First-principles data

We ran PBEsol on Ag2Pd3Sn [C2/m, no. 12] and found that its density of states within about 0.2 eV of the Fermi level is 0.310 states/eV per atom.

When PtCoNi6 [Pmm2] is calculated with LDA, the density of states within about 0.2 eV of the Fermi level is 1.482 states/eV per atom, the spin polarisation near the Fermi level is -74.70 % and the largest spin moment on one atom is 1.875 μB.